Measurements on unstrained MnCr2O4 (spinel, Fd-3m) find a saturation moment per atom of 0.171 μB (net moment below Curie temperature, conical spiral structure). At the WC level, manganese chromite (MnCr$_2$O$_4$) in I4$_1$md (under biaxial strain of +3% in the (100) plane, other dimensions fixed) shows a net moment of 0.00 μB per atom.
At the PBE level, Ni2ZrTiO6 in R3 shows a net moment of 0.40 μB per atom.
According to PBE+D3(BJ), VWS₂Se₂ in #187 has a net moment of 0.11 μB per atom.
At the PBEsol level, intermetallic MnFe$_2$PdNi$_{12}$ in R-3m shows a net moment of 1.00 μB per atom.